Compound & Space group & Method & E_form [eV/atom] \\
\hline
KPb₂IO₆ & #14 & r2SCAN & -1.06 \\